With r2SCAN+rVV10, we obtain for HgReO₃ (space group Pm-3m) a V/N of 11.9 Å³/atom.